Computed values

4H-silicon carbide [P63mc, #186], silicon–magnesium defect pair (SiC–MgSi), on the quasi-cubic site of C and the quasi-cubic site of Si, net spin 1 μB at charge +3 and 2 μB at charge +2 | r2SCAN (remark: it has rearranged away from the named sites; one charge is never the lowest (negative U); one vibration describes it poorly; from an extrapolated curve; such barriers missed their lab check, and real ones can be far lower) | classical capture barrier from the configuration-coordinate curves (hole capture at charge +2) 0.23 eV
OsAl [Pm-3m, #221], vacancy-assisted rhenium migration, Al-site substitutional–vacancy pair, vacancy also on the Al site | PBEsol on r²SCAN geometries (remark: not checked against measurements; in the lowest pair an atom of Os has filled the Al vacancy and left its own site empty) | solute-vacancy binding energy (positive if they attract) 0.41 eV
GaN(1-100) with an overlayer of SiO2, O atom (bonded to 2 Si at 1.63 to 1.64 Å with an angle of 140°; 4.7 Å from the defect's centre; 5.3 Å into the amorphous SiO2 from the interface) at an O vacancy (charge 0; 4.3 Å into the amorphous SiO2 from the interface) in a stack | HSE06 (remark: one small model of the interface) | intrinsic-atomic-orbital (IAO) charge of O (ground state) -0.92 e
the reaction TiF4* → TiF3* + F* on Si-terminated C54-TiSi2(111) precovered with 8.8 CH3 per nm², 1.36 nm² cell | harmonic transition-state theory on rev-vdW-DF2 (remark: this method missed its lab check on clean surfaces' barriers; the surface itself rearranges; the layer rearranges into a higher form than its reference, and a lower one may exist; may include a further rebuilding of the surface; DFT didn't follow the whole path; may be too fast, as any rise to the separated fragments isn't counted) | log10 of the forward rate constant in s⁻¹ (200 °C) -3.7 | log10 of the forward rate constant in s⁻¹ (300 °C) -1.3 | log10 of the forward rate constant in s⁻¹ (400 °C) 0.5 | log10 of the reaction probability per collision from the gas (300 °C, if the layer doesn't block it) -13.9
the reaction CoF* → Co* + F* on Co/Si-terminated CoSi2(110) | rev-vdW-DF2 (remark: this method puts whole depositions too far uphill) | reaction energy (each species adsorbed separately) -2.37 eV
pristine Co(0001), surface Co atom (bonded to H and 9 Co, and to Si of the adsorbate; 0.1 Å above the adsorbate-free surface's top heavy atom; one of 6 alike) beside intact adsorbed trisilylamine, adsorbate coverage of 1.19 per nm² | PBEsol ΔSCF on r²SCAN+rVV10 geometries (remark: its lab check passed, but had no case like this; at best metastable, as a reacted form is lower; about the mean of a spin-split line) | core-level Co 2p3/2 binding-energy shift (relative to the substrate's own line) 0.01 eV
clean rutile TiO2(110), surface O atom (bonded to 2 Ti, and to In of the adsorbate; level with the adsorbate-free surface's top heavy atom; one of 2 alike) beside the adsorbed product of the step InMe3 → InMe2* + Me*, adsorbate coverage of 0.87 per nm² | r²SCAN on r²SCAN+rVV10 geometries (remark: the product may have lower forms) | Bader charge of O (ground state) -1.17 e | Bader charge of O (with the core hole, counting its charge) -0.76 e
one Pb atom on free-standing monolayer 1T-SnS2 with one S vacancy in the upper face, where it lands from above, in a periodic sheet of 47 atoms | r²SCAN+rVV10 | highest filled level relative to the vacuum (on the atom's side) -5.73 eV | lowest empty level relative to the vacuum (on the atom's side) -4.82 eV
a Ge dangling bond (backed by three Ge) with added H near the interface of GeO2 on Ge(110), 0.9 Å into the Ge from interface 1 | HSE06 (remark: one site in one model; shallow levels aren't counted; a lower structure may be missing) | stable charge across the gap of Ge 0.00 e
F solute at the fcc Ir Σ5 (001) twist grain boundary, solute on the Ir site 0.7 Å away from the interface plane, boundary area of 0.74 nm² per solute atom | r2SCAN (remark: this method missed its lab check) | segregation energy from a substitutional site in bulk Ir (negative if bound) -1.52 eV
vapor-phase protonolysis (C5H5)Ru(CO)2Et + CH3SH → Ru(C2H5)(CH3S)(CO)2 + CpH | PBE0-D3(BJ)//ωB97X-D3(BJ) (remark: the same calculation in ωB97M-V missed its lab check on activation energies; the saddle lies below the separated products; part of the path wasn't followed, so the barrier may be higher) | activation enthalpy at 298 K (from separated reactants, singlet path) 90.2 kJ/mol
silicon, carbon–nitrogen defect pair (C_i–N_Si), net magnetization 0 μB (q = +1), 1 μB (q = 0) | HISS (remark: this method missed its lab check) | transition level above valence band (+1/0) 0.63 eV | transition level below conduction band (+1/0) 0.80 eV
hydroxylated monoclinic HfO2(-111), with 2.3 terminal OH and 2.3 bridging OH per nm², band of the Hf-O stretch of OH bonded to two Hf (mixed with the Hf-F stretch of F bonded to Hf and W; the higher in wavenumber of 2 such; one mode per cell) at the reacting site after the step O-H* + WF6 → O-WF5* + HF, 1.3 nm² cell | PBEsol (remark: not checked against measurements; other bonds also changed, which the equation doesn't show; the product may have lower forms; less sure, as it couples to atoms that were held) | infrared intensity (per cell, field normal to the surface) 3.8 km/mol
an O vacancy with added F near the interface of SiO2 on 4H-SiC(11-20), 0.6 Å into the amorphous SiO2 from interface 1 | HISS (remark: one site in one model; not checked against measurements) | passivation reaction energy (negative if exothermic) exchanging atoms with F2 molecules (Fermi level at mid-gap of 4H-SiC) -4.24 eV | passivation reaction energy (negative if exothermic) from HF, releasing 1/2 H2 (Fermi level at mid-gap of 4H-SiC) -1.20 eV
rutile germanium dioxide [P42/mnm, #136], molybdenum atom occupying a germanium lattice site (MoGe), charge 0, spin 1, about D2h symmetry, nucleus: O with 3 Ge at 1.88 to 1.91 Å, 3.93 Å from the atom with the most spin, mean of 8 alike | HSE06 | isotropic ¹⁷O hyperfine coupling a -0.92 MHz | axial ¹⁷O hyperfine coupling b (A∥ = a + 2b) -0.22 MHz | quadrupole coupling eQVzz/h of ¹⁷O 8.00 MHz | field-gradient asymmetry η 0.09 | net spin on the atom (in its Voronoi cell) 0.001 electrons | net p spin on the atom (in its PAW sphere) 0.001 electrons
ruthenium [P63/mmc, #194], cleavage along a (0001) plane doped with Co at Ru sites, Co areal density 7.9 nm⁻², i.e. 1 per 2 in-plane primitive cells, uncharged cell, interlayer spacing 2.13 Å at the cut | r²SCAN+rVV10 on r²SCAN geometries (remark: the same calculation in r2SCAN missed its lab check) | change in the relaxed work of separation per Co atom (its segregation energy from the crystal to the new surface, negative if it embrittles) -0.38 eV | relative change in the relaxed work of separation (from the pure crystal's) -7.4 %
wet-etch step in which aqueous OH⁻ breaks the Ge-Si bond of the SiGe cluster model GeH2(SiH3)-SiH3, extra explicit H2O: 2, etchant: 1 mol/L, pathway: direct, no adduct | r²SCAN-D4/SMD//B3LYP-D4 (remark: this method missed its lab check; ωB97M-V's barriers for Ge and SiGe are far above those from measured etch rates) | Gibbs energy barrier at 25 °C (largest rise from the reactants or any minimum reached first) 103.3 kJ/mol | log10 of the Eyring rate per bond in s⁻¹ (25 °C, 1 mol/L of etchant) -5.3
β-gallium oxide [C2/m, #12], oxygen–germanium defect pair (O_i–Ge_Ga), q = 0, S = 1/2, 4-fold coordinated Ga site with a mean O–Ga distance of 1.84 Å, approximate C1 symmetry | r²SCAN on HSE06 geometries (remark: this charge is never the stable one) | net spin on all the Ga atoms -0.01 electrons | net spin on all the Ge atoms 0.00 electrons | net spin on all the O atoms 1.01 electrons
amorphous InGaZnO4 with a surface OH density of 6.9 nm⁻², band of the Al-C stretch of CH3 bonded to Al (mixed with the skeletal bend at Al bonded to C and three O; rock of CH3 bonded to Al; one mode per cell) at the reacting site before the step O-AlMe(OiPr)* + H2O → O-Al(OH)(OiPr)* + CH4 (earlier: AlMe2(OiPr) monomer binds at O-H and loses Me as CH4), 1.2 nm² surface cell | r²SCAN+rVV10 (remark: such values missed their lab check in r2SCAN+rVV10; one small patch, and a learned potential made the glass) | harmonic wavenumber 687 cm-1 | harmonic wavenumber with D in place of H 644 cm-1
amorphous In-Ga-Zn oxide (In:Ga:Zn = 1:1:4), O atom (bonded to 1 Ga and 2 Zn; 3.01 Å from the defect) at an O vacancy holding one H (charge +1; as H on metal; the missing O was bonded to 1 In and 2 Zn; nearest metals Zn at 1.7 Å, Zn at 1.7 Å, Zn at 2.8 Å, In at 3.0 Å and In at 3.3 Å) | LAK on r²SCAN geometries (remark: such values missed their lab check; a learned potential made the glass; includes a lasting rearrangement of the glass) | quadrupole coupling C_Q of ¹⁷O 4.32 MHz
non-crystalline In-Ga oxide of metal composition In:Ga = 1:1, O atom (bonded to 1 In and 2 Ga; 3.26 Å from the defect) at an O vacancy (charge +2; the missing O was bonded to 1 In and 2 Ga; nearest metals In at 2.4 Å, Ga at 2.9 Å, In at 3.3 Å, Ga at 3.4 Å and Ga at 3.5 Å) | r2SCAN (remark: not checked against measurements; a learned potential made the glass; includes a lasting rearrangement of the glass; without the cell's charged background, about 0.2 eV higher per unit of positive charge; with the core hole its sign may differ) | initial-state O 1s binding-energy shift (relative to its element's mean in the defect-free film) -0.16 eV | initial-state O 1s binding-energy shift (relative to the same atom without the defect) -0.18 eV
TaCl5 adsorption on clean Ia-3 In2O3(111), molecularly adsorbed at 0.56 per nm² | rev-vdW-DF2//r²SCAN+rVV10 (remark: not checked against measurements; partly dissociated, with a bond stretched by over 18%; at best metastable, as a reacted form is lower in r2SCAN+rVV10) | adsorption energy (negative if bound) -2.52 eV
ordered Hf0.5Zr0.5O2 [Pc, #7], lanthanum–carbon defect pair (LaZr–CO), polar orthorhombic phase, Hf and Zr in alternate (001) planes, charge +1, on the O site with 2 Hf at 2.13 to 2.25 Å and 2 Zr at 2.13 to 2.26 Å, atom: Hf with 6 O at 2.04 to 2.18 Å and 1 C at 2.38 Å, 2.4 Å from the defect | HSE06 ΔSCF on r²SCAN geometries (remark: such values missed their lab check, which had only other elements; the frozen core may make Hf's shifts 10 to 20% too large) | core-level Hf 4f binding-energy shift (relative to the perfect crystal) -0.33 eV
the aqueous cleavage of the Si-Ge bond of SiH2(GeH3)-GeH3 (a cluster model of SiGe) by water, 1 further explicit water, in pure water, an alternative to the lowest path found, direct path with no adduct | r²SCAN-D4/SMD//B3LYP-D4 (remark: this method missed its lab check; ωB97M-V's barriers for Ge and SiGe are far above those from measured etch rates) | Gibbs energy barrier at 25 °C (largest rise from the reactants or any minimum reached first) 140.2 kJ/mol